Computed values

When V2RhIr (Amm2, #38) is calculated with r2SCAN meta-GGA, the volume is 13.5 Å³ per atom.
We ran r2SCAN meta-GGA on LaAgSi (I41md, #109) and found that its volume is 23.8 Å³ per atom.
When TaNi6Sn (P4/mmm, #123) is calculated with r2SCAN meta-GGA, the volume is 12.3 Å³ per atom.
When SrPdH (Cmcm, #63) is calculated with r2SCAN meta-GGA, the volume is 18.2 Å³ per atom.